monoclinic hafnium dioxide, substitutional Si on the Hf site complexed with the Cu interstitial (Si_Hf–Cu_i), charge 0, spin 1/2, about C1 symmetry, nucleus: Cu with 5 O at 2.02 to 2.23 Å, 1 Si at 2.16 Å and 2 Hf at 2.71 to 2.81 Å, part of the defect and with the most spin
functional: PBEsol on HSE06 geometries
remark: transition-metal guests' couplings missed their lab check; much of the isotropic part may be the PAW potential's error; the orbital term is left out, and may be large
A_iso(⁶³Cu): 519 MHz

zircon-type hafnium orthosilicate, substitutional Cu on the Hf site (CuHf), charge -2, spin 1/2, about C2v symmetry, nucleus: Cu with 4 O at 2.06 to 2.11 Å, part of the defect and with the most spin
functional: DD-PBE0 on HSE06 geometries
remark: transition-metal guests' couplings missed their lab check; much of the isotropic part may be the PAW potential's error; the orbital term is left out, and may be large
A_iso(⁶³Cu): -258 MHz